Computed values

methylated amorphous SiO2 (a model of SiOCH), with 2.8 Si-CH3 and 1.4 OH per nm², carrying the product of O-H* + Ru(C6H6)(chd) → O-Ru(C6H6)(chd·H)*, reaction Ru(C6H6)(chd·H)* + H2 → Ru(chd·H)(H2)* + C6H6 (with further changes of bonds), A = 1.45 nm², P = 10 Pa by transition-state theory on rev-vdW-DF2//r2SCAN+rVV10 (remark: not checked against measurements; one patch of a glass that a learned potential made; other bonds change too; the slab may have a lower form) => Arrhenius activation energy for desorption of the gaseous product at 250 °C 0.34 eV, log10 k_des (k_des in s⁻¹) for the gaseous product at 250 °C 12.5